Computed values

DFT (PBEsol) run on β-tritin tetranitride finished: mean atomic volume = 16.6 Å3/atom
LAK run on MgZnO2 in P3m1, +2% biaxial strain in the (0001) plane finished: strain energy = 6.066 meV atom⁻¹, direction-averaged in-plane stress σip (positive for tension) = 3.846 GPa